Q: What does r²SCAN+rVV10 give for SiCl4 on unpassivated, bare Ta(110) (coverage 0.81 × 10¹⁴ cm⁻², molecular state) (remark: at best metastable, as a reacted form is lower in r2SCAN+rVV10)?
A: The min. d(Cl–Ta), adsorbate Cl to surface Ta is 2.90 Å and the largest adsorption-induced change in Si-Cl bond length is 0.022 Å.

Q: What does r²SCAN+rVV10 give for HCl adsorbed on bare cubic TaN(100), distorted (coverage 0.65 per nm², reacted: split into Cl (on Ta) and H (on Ta), 1 Cl-H bond opened) (remark: the thin slab distorts; the surface is metastable, as it has a lower form)?
A: The min. d(Cl–Ta), adsorbate Cl to surface Ta is 2.39 Å and the min. d(H–Ta), adsorbate H to surface Ta is 1.78 Å.